First-principles data

non-crystalline HfO$_{2}$ carrying 6.7 fluorine atoms per nm² of surface, surface F atom (bonded to 2 Hf, and to Ti of the adsorbate; 1.7 Å below the adsorbate-free surface's top heavy atom) beside intact adsorbed TiCl4, surface concentration Γ = 0.84 nm⁻² / r²SCAN+rVV10 (remark: one small patch, and a learned potential made the glass; the surface is metastable, as it has a lower form; a bond of the surface opens) / distance from F to its nearest bonded Hf neighbour: 2.12 Å / longest F–Hf bond: 2.40 Å / bond length between surface F and adsorbate Ti: 2.23 Å